Computed values

[DFT (r2SCAN)] tin at the Σ5 (210)[001] symmetric tilt grain boundary in fcc rhodium, most favorable segregation site, 1 solute per 0.81 nm²: minimum Sn-Rh distance from the solute = 2.81 Å, Bader charge on the Sn solute atom = 0.78 e, Voronoi volume of the Sn solute = 16.9 Å^3
[DFT (r2SCAN)] Sn at the coincidence interface of Rh(111) with Al-terminated α-Al2O3(0001), most stable site, one solute atom per 0.75 nm², matched at 3:1 surface cells, rotated by 30°, Al2O3 strained by -2.2% and -2.2% (remark: an idealized interface, with no sites tried inside the Al2O3; a lower structure may exist; a lower, rearranged form isn't counted; the host has moments that may be an artifact): minimum Sn-Rh distance from the solute = 2.72 Å, Bader charge on the Sn solute atom = 0.94 e, Voronoi volume of the Sn solute = 14.5 Å^3